Calculated properties

At the transition-state theory on HSE06-D3(BJ)//r2SCAN+rVV10 with a CCSD(T) cluster correction level, the etch step (*C)3CH + CF3(g) → (*C)3C• + CHF3(g) (CF3• taking H) on diamond(111) with one H on each top C atom (supercell cross-section 0.88 nm²) (remark: this method missed its lab check on barriers; semilocal DFT tends to lower or remove radicals' barriers) shows a log10(r/s⁻¹) for barrier crossing per vacant site from the gas at 1 Torr and 25 °C of -1.3, a log10(r/s⁻¹) for barrier crossing per vacant site from the gas at 1 Torr and 250 °C of 0.3, a log10(r/s⁻¹) for barrier crossing per vacant site from the gas at 1 Torr and 600 °C of 1.3, a log10 of the rate constant in s⁻¹ for reaction from the adsorbed state at 25 °C of 6.9 and a log10 of the rate constant in s⁻¹ for reaction from the adsorbed state at 250 °C of 9.0.
At the transition-state theory on HSE06-D3(BJ)//r2SCAN+rVV10 with a ωB97M-V cluster correction level, the etch step (*O)3Si(OH) + HCl(g) → (*O)2SiCl(OH) + *OH (HCl breaking the Si-O back bond) on α-quartz SiO2(10-10) with a vicinal silanol density of 7.6 nm⁻² (supercell cross-section 1.31 nm²) (remark: r2SCAN+rVV10 missed its lab check on barriers) shows a log10(r/s⁻¹) for barrier crossing per vacant site from the gas at 1 Torr and 25 °C of -30.0, a log10(r/s⁻¹) for barrier crossing per vacant site from the gas at 1 Torr and 250 °C of -16.1, a log10(r/s⁻¹) for barrier crossing per vacant site from the gas at 1 Torr and 600 °C of -8.6, a log10 of the rate constant in s⁻¹ for reaction from the adsorbed state at 25 °C of -26.1, a log10 of the rate constant in s⁻¹ for reaction from the adsorbed state at 250 °C of -9.6 and a log10 of the rate constant in s⁻¹ for reaction from the adsorbed state at 600 °C of -0.8.
At the transition-state theory on HSE06-D3(BJ)//r2SCAN+rVV10 level, the etch step (*N)SiF3 + HF(g) → *NH + SiF4(g) (HF breaking the last Si-N back bond, with a neighbouring group of the surface as the proton's relay; once the site has reacted with 2 HF) on OH/NH-terminated β-Si3N4(0001) (6.0 OH/nm², 6.0 NH/nm²) (supercell cross-section 1.50 nm²) (remark: r2SCAN+rVV10 missed its lab check on barriers; a lower path may exist; the surface is metastable, as it has a lower form) shows a log10(r/s⁻¹) for barrier crossing per vacant site from the gas at 1 Torr and 25 °C of -24.5, a log10(r/s⁻¹) for barrier crossing per vacant site from the gas at 1 Torr and 250 °C of -13.1, a log10(r/s⁻¹) for barrier crossing per vacant site from the gas at 1 Torr and 600 °C of -7.0, a log10 of the rate constant in s⁻¹ for reaction from the adsorbed state at 25 °C of -23.5, a log10 of the rate constant in s⁻¹ for reaction from the adsorbed state at 250 °C of -8.3 and a log10 of the rate constant in s⁻¹ for reaction from the adsorbed state at 600 °C of -0.2.
At the transition-state theory on rev-vdW-DF2//r2SCAN+rVV10 level, the reaction N2H4(g) → NH2* + NH2* (dissociative adsorption; NH2 goes to the N atom and NH2 to the In atom) at two top atoms that face each other across a trough (bare In and bare N) on bare InN(10-10) (periodic surface cell, 1.61 nm²) (remark: r2SCAN+rVV10 missed its lab check on barriers; a barrierless path may exist) shows a log10(rate/s⁻¹) per free site from the gas at 1 Torr, 550 °C of 1.3, a log10(rate/s⁻¹) per free site from the gas at 1 Torr, 700 °C of 1.5, a log10 of the rate constant in s⁻¹ from the adsorbed state at 400 °C of 0.6, a log10 of the rate constant in s⁻¹ from the adsorbed state at 550 °C of 3.2 and a log10 of the rate constant in s⁻¹ from the adsorbed state at 700 °C of 5.0.
According to transition-state theory on HSE06-D3(BJ)//r2SCAN+rVV10, the ligand transfer F* + TiCl4 → Cl* + TiFCl3, which hands Cl to a top Zr atom (originally bonded to 6 F; already with 1 Cl in place of as many F) on β-ZrF4(100) (1.54 nm² cell) (remark: r2SCAN+rVV10 missed its lab check on barriers; a higher saddle may lie on the way; a lower path may exist; the products lie above the transition state) has a log10(rate/s⁻¹) per free site, from the gas at 1 Torr and 150 °C of -2.9, a log10(rate/s⁻¹) per free site, from the gas at 1 Torr and 250 °C of -2.3, a log10(rate/s⁻¹) per free site, from the gas at 1 Torr and 350 °C of -1.8, a log10 of the rate constant (s⁻¹) from the adsorbed state at 150 °C of 0.9, a log10 of the rate constant (s⁻¹) from the adsorbed state at 250 °C of 3.1 and a log10 of the rate constant (s⁻¹) from the adsorbed state at 350 °C of 4.7.
According to transition-state theory on RPBE//r2SCAN+rVV10, the etch step (*Ge)3Ge(OH) + H2O(g) → (*Ge)2Ge(OH)2 + *GeH (H2O breaking the Ge-Ge back bond) on Ge(111) with a monolayer of H (one on each outermost Ge atom) (supercell cross-section 1.25 nm²) (remark: r2SCAN+rVV10 missed its lab check on barriers) has a log10(r/s⁻¹) for barrier crossing per vacant site from the gas at 1 Torr and 25 °C of -34.5, a log10(r/s⁻¹) for barrier crossing per vacant site from the gas at 1 Torr and 250 °C of -18.8 and a log10(r/s⁻¹) for barrier crossing per vacant site from the gas at 1 Torr and 600 °C of -10.3.
According to transition-state theory on r2SCAN+rVV10, the reaction NH2(g) + H* → NH3(g) (abstraction by a radical) at a surface Si atom on H-covered 3C-SiC(001)-2×1 (1.52 nm² cell) (remark: this method missed its lab check on barriers; a higher saddle may lie on the way) has a log10(rate/s⁻¹) per free site from the gas at 1 Torr, 1100 °C of 4.3, a log10(rate/s⁻¹) per free site from the gas at 1 Torr, 1350 °C of 4.4 and a log10(rate/s⁻¹) per free site from the gas at 1 Torr, 1600 °C of 4.5.
According to transition-state theory on ωB97M-V//r2SCAN+rVV10, the ligand transfer F* + HBr → Br* + HF, which hands Br to a top Ga atom (originally bonded to 5 F) on GaF3(01-12), fivefold site (2.01 nm^2 surface supercell) (remark: r2SCAN+rVV10 missed its lab check on barriers; a higher saddle may lie on the way; a lower path may exist; the products lie above the transition state; the saddle covers only a later part of the step) has a log10(rate/s⁻¹) per free site, from the gas at 1 Torr and 250 °C of 4.4, a log10(rate/s⁻¹) per free site, from the gas at 1 Torr and 350 °C of 4.1, a log10 of the rate constant in reciprocal seconds for surmounting the barrier from the start of the path, at 150 °C of 4.3, a log10 of the rate constant in reciprocal seconds for surmounting the barrier from the start of the path, at 250 °C of 6.1 and a log10 of the rate constant in reciprocal seconds for surmounting the barrier from the start of the path, at 350 °C of 7.3.